| formula | symmetry | functional | result | experiment |
|---|---|---|---|---|
| SrMnOS | P63mc | DFT (r2SCAN) | density 4.00 g cm⁻³; formation energy ΔEcp relative to the most competing phases 15 meV/atom; cohesive energy Ec 4.87 eV per atom | - |
| monoclinic FeNiAs₂ | P2₁/m | DFT (r2SCAN) | density 7.72 g cm⁻³; formation energy ΔEcp relative to the most competing phases 37 meV/atom; cohesive energy Ec 3.94 eV per atom; electronic DOS g(EF) 0.45 per eV per atom | - |
| orthorhombic strontium hexafluorozirconate | Pmn2₁ | DFT (r2SCAN) | density 4.68 g cm⁻³; formation energy ΔEcp relative to the most competing phases 11 meV/atom; cohesive energy Ec 5.75 eV per atom | - |
| Ba3W2O5N2 | I4/mmm | DFT (r2SCAN) | density 8.17 g cm⁻³; cohesive energy Ec 5.99 eV per atom | - |
| LiYSe2 | R-3m | r2SCAN+D4 | density 4.60 g cm⁻³; formation energy ΔEcp relative to the most competing phases -54 meV/atom | - |
| NaLi2P | Pmmn | DFT (r2SCAN) | density 1.57 g cm⁻³; formation energy ΔEcp relative to the most competing phases 30 meV/atom; cohesive energy Ec 2.56 eV per atom | - |
| hexagonal CsW₃O₉ | P6/mmm | DFT (r2SCAN) | density 7.58 g cm⁻³; formation energy ΔEcp relative to the most competing phases -13 meV/atom; cohesive energy Ec 6.25 eV per atom; electronic DOS g(EF) 0.11 per eV per atom | - |
| tetragonal MgFeGe | P4/nmm | DFT (PBE) | density 5.30 g cm⁻³; formation energy ΔEcp relative to the most competing phases 7 meV/atom; cohesive energy Ec 3.57 eV per atom; electronic DOS g(EF) 0.27 per eV per atom | - |
| Ni2Cu3Al6 | Immm | DFT (r2SCAN) | density 5.39 g cm⁻³; cohesive energy Ec 4.25 eV per atom; electronic DOS g(EF) 0.233 per eV per atom | - |
| Al2SiO4F2 | P21/m | DFT (PBE) | density 3.32 g cm⁻³; formation energy ΔEcp relative to the most competing phases 35 meV/atom; cohesive energy Ec 5.98 eV per atom | Al2SiO4F2 (topaz, Pnma): density 3.56 g/cm³ |
| tetragonal MnTiN | P4/nmm | DFT (r2SCAN) | density 5.81 g cm⁻³; formation energy ΔEcp relative to the most competing phases 90 meV/atom; cohesive energy Ec 5.44 eV per atom; electronic DOS g(EF) 0.52 per eV per atom | - |
| hexagonal YAgSi | P6̄2m | DFT (r2SCAN) | density 6.22 g cm⁻³; formation energy ΔEcp relative to the most competing phases -41 meV/atom; cohesive energy Ec 4.53 eV per atom; electronic DOS g(EF) 0.13 per eV per atom | - |
| Hg2MoO4 | P2/c | r2SCAN+rVV10 | density 7.15 g cm⁻³; formation energy ΔEcp relative to the most competing phases 51 meV/atom; cohesive energy Ec 4.05 eV per atom | - |
| monoclinic cesium nitrite | Cm | r2SCAN+rVV10 | density 3.31 g cm⁻³; cohesive energy Ec 3.84 eV per atom | CsNO2 (cubic, Pm-3m): density 3.5 g/cm³ |
| rhombohedral Mg₃WO₆ | R3̄ | DFT (r2SCAN) | density 5.38 g cm⁻³; formation energy ΔEcp relative to the most competing phases 33 meV/atom; cohesive energy Ec 5.76 eV per atom | - |
| CeAuIn | P-62m | DFT (PBE) | density 10.06 g cm⁻³; formation energy ΔEcp relative to the most competing phases -20 meV/atom; cohesive energy Ec 3.88 eV per atom; electronic DOS g(EF) 2.49 per eV per atom | - |
| trigonal NiMnO₂(OH)₂ | P3̄m1 | r2SCAN+rVV10 | density 4.22 g cm⁻³; formation energy ΔEcp relative to the most competing phases 60 meV/atom; cohesive energy Ec 4.52 eV per atom; electronic DOS g(EF) 0.16 per eV per atom | - |
| trigonal Na₃ScIr₂O₉ | P3̄m1 | DFT (r2SCAN) | density 6.01 g cm⁻³; cohesive energy Ec 4.72 eV per atom | - |
| Sr2MnReO6 | I4/mmm | DFT (r2SCAN) | density 6.97 g cm⁻³; formation energy ΔEcp relative to the most competing phases 10 meV/atom; cohesive energy Ec 5.63 eV per atom; electronic DOS g(EF) 0.34 per eV per atom | - |
| rhombohedral Rh₂Ge₃S₃ | R3̄ | DFT (r2SCAN) | density 5.96 g cm⁻³; formation energy ΔEcp relative to the most competing phases 105 meV/atom; cohesive energy Ec 4.43 eV per atom; electronic DOS g(EF) 0.03 per eV per atom | RhGe1.5S1.5 (alloy, skutterudite-type, ordered anions, R-3): density 6.09 g/cm³ (298 K, X-ray density) |
| triclinic Li₂CrO₃ | P1̄ | r2SCAN+U | density 3.99 g cm⁻³; formation energy ΔEcp relative to the most competing phases 114 meV/atom | - |
| Tl2Cu3Pd2PtO8 | C2/c | r2SCAN+rVV10 | density 8.97 g cm⁻³; formation energy ΔEcp relative to the most competing phases 37 meV/atom | - |
| rhombohedral CoMnF₆ | R3̄ | r2SCAN+U | density 3.99 g cm⁻³; formation energy ΔEcp relative to the most competing phases -38 meV/atom | - |
| tetragonal In₂WO₄ | I4̄2d | DFT (PBE) | density 4.91 g cm⁻³; cohesive energy Ec 5.22 eV per atom | - |
| tetragonal Sm₂AcV₃O₁₂ | I4₁/amd | DFT (r2SCAN) | density 5.43 g cm⁻³; formation energy ΔEcp relative to the most competing phases 16 meV/atom | - |
| tetragonal Li₂InAlS₄ | P4̄2m | r2SCAN+rVV10 | density 2.83 g cm⁻³; cohesive energy Ec 4.03 eV per atom | - |
| trigonal NaTe₃ | P3̄c1 | DFT (r2SCAN) | density 5.09 g cm⁻³; formation energy ΔEcp relative to the most competing phases -42 meV/atom; cohesive energy Ec 2.45 eV per atom | - |
| IrO2 | P42/mnm | r2SCANh | density 11.75 g cm⁻³ | density 11.7 g/cm³ |
| monoclinic ScCrHfO₅ | Cc | DFT (PBE) | density 6.19 g cm⁻³; cohesive energy Ec 6.71 eV per atom | - |
| tetragonal ScZn₂Sn | P4/mmm | DFT (r2SCAN) | density 6.70 g cm⁻³; formation energy ΔEcp relative to the most competing phases 13 meV/atom; cohesive energy Ec 2.94 eV per atom; electronic DOS g(EF) 0.27 per eV per atom | - |
| cubic rubidium germanium bromide | Pm3̄m | r2SCAN+rVV10 | density 4.07 g cm⁻³; formation energy ΔEcp relative to the most competing phases 26 meV/atom; cohesive energy Ec 3.03 eV per atom | - |
| NbSn2 | Fddd | DFT (r2SCAN) | density 8.12 g cm⁻³; formation energy ΔEcp relative to the most competing phases -2 meV/atom; cohesive energy Ec 4.43 eV per atom; electronic DOS g(EF) 0.54 per eV per atom | density 8.08 g/cm³ |